{"compound": "clean Si(111)-2×2 with adatoms", "system": "band of the rock of SiH2 bonded to C and Si (mixed with the motion of the slab's own bonds; one mode per cell) at the reacting site after the step SiH3CH3(g) → SiH2CH3* + H* (at an adatom and the nearest rest atom (bare Si and bare Si)), 1.5 nm² cell", "method": "r2SCAN+rVV10", "remark": "the product may have lower forms", "contrib. of named motion to band [%]": 67}
{"compound": "β-Si3N4(0001) with 6.0 NH2 and 6.0 NH per nm²", "system": "band of the bend of NH bonded to two Si (the higher in wavenumber of 2 such; 2 modes per cell) at the reacting site after the step N-H* + SiMe2(NMe2)2 → N-SiMe(NMe2)2* + CH4, 1.5 nm² cell", "method": "r2SCAN+rVV10", "remark": "the product may have lower forms", "contrib. of named motion to band [%]": 73}
{"compound": "bare AlN(10-10)", "system": "band of the umbrella of CH3 bonded to N (mixed with the antisymmetric deformation of CH3 bonded to N; the lower in wavenumber of 2 such; one mode per cell) at the reacting site after the step SiMe3(NMe2) → SiMe3* + NMe2*, 0.9 nm² per periodic cell", "method": "r2SCAN+rVV10", "remark": "the product may have lower forms", "contrib. of named motion to band [%]": 75}
{"compound": "bare Cu(111)", "system": "band of the twist of CH2 bonded to C and S (mixed with the rock of CH3 bonded to C; the higher in wavenumber of 2 such; one mode per cell) at the reacting site after the step EtSH → SEt* + H* (EtSH dissociates at a bond to H), 0.9 nm² cell", "method": "r2SCAN+rVV10", "remark": "the product may have lower forms", "contrib. of named motion to band [%]": 45}
{"compound": "hydroxylated m-HfO₂(1̄11) with 2.3 terminal and 2.3 bridging OH groups per nm²", "system": "band of the torsion of OH bonded to Hf (mixed with the Hf-O stretch of OH bonded to Hf; one mode per cell) at the reacting site before the step OH* + aniline → NHPh* + H2O, 1.3 nm² per periodic cell", "method": "r2SCAN+rVV10", "contrib. of named motion to band [%]": 64}
{"compound": "clean Ru(0001) surface", "system": "band of the bend of CH bonded to two C and Ru (mixed with the bend of NH bonded to C and Ru; C-C stretch of CH bonded to two C and Ru; the 4th highest in wavenumber of 7 such; 3 modes per cell) at the reacting site after the step aniline → NHPh* + H* (aniline dissociates at a bond to H), 1.0 nm² per periodic cell", "method": "r2SCAN+rVV10", "remark": "the product may have lower forms", "contrib. of named motion to band [%]": 62}
{"compound": "Q³ α-cristobalite SiO₂(101) surface (4.9 SiOH nm⁻²)", "system": "band of the bend of OH bonded to Si (mixed with the rock of CH3 bonded to C; the highest in wavenumber of 3 such; one mode per cell) at the reacting site after the step O-H* + Mo(NtBu)2(NMe2)2 → O-Mo(NtBu)2(NMe2)* + HNMe2, 1.6 nm² per periodic cell", "method": "r2SCAN+rVV10", "remark": "the product may have lower forms", "contrib. of named motion to band [%]": 37}
{"compound": "hydroxylated α-Al₂O₃(0001) with a bridging OH density of 15.3 nm⁻²", "system": "band of the bend of OH bonded to two Al (mixed with the bend of OH bonded to two Al and Mo; the 2nd highest in wavenumber of 4 such; 2 modes per cell) at the reacting site after the step O-H* + MoOCl4 → O-MoOCl3* + HCl, 1.4 nm² per periodic cell", "method": "r2SCAN+rVV10", "remark": "the product may have lower forms", "contrib. of named motion to band [%]": 67}
{"compound": "otherwise H-covered Ge(001)-2×1, with its top layer of Si", "system": "band of the bend of SiH bonded to two Ge (mixed with the bend of H bonded to two Si; the lower in wavenumber of 2 such; one mode per cell) at the reacting site after the step Cl* + H* → HCl(g) (with both atoms from the first of two neighbouring top atoms that aren't dimerised (SiH-Cl and SiH-H); each site atom also has an outer H), 2.6 nm² per periodic cell", "method": "r2SCAN+rVV10", "remark": "the product may have lower forms", "contrib. of named motion to band [%]": 55}
{"compound": "GaN(0001) with NH₂ and NH₃ coadsorbed in a 3:1 ratio and occupying all top-layer Ga sites", "system": "band of the wag of NH2 bonded to Ga (mixed with the torsion of NH3 bonded to Ga; torsion of NH2 bonded to Ga; the 3rd highest in wavenumber of 3 such; 2 modes per cell), 1.0 nm² per periodic cell", "method": "r2SCAN+rVV10", "remark": "the slab has an unscreened polarization field", "contrib. of named motion to band [%]": 38}
{"compound": "clean AlAs(110)", "system": "band of the bend of AsH bonded to three Al (the lower in wavenumber of 2 such; one mode per cell) at the reacting site after the step AsH2C(CH3)3(g) → AsHC(CH3)3* + H* (at two bonded surface atoms (bare Al and bare As)), 1.4 nm² per periodic cell", "method": "r2SCAN+rVV10", "remark": "the product may have lower forms", "contrib. of named motion to band [%]": 79}
{"compound": "bare Co(0001)", "system": "band of the rock of CH3 bonded to C (mixed with the C-C stretch of CH3 bonded to C; one mode per cell) at the reacting site after the step EtSH → SEt* + H* (EtSH dissociates at a bond to H), 0.8 nm² cell", "method": "r2SCAN+rVV10", "remark": "the product may have lower forms", "contrib. of named motion to band [%]": 57}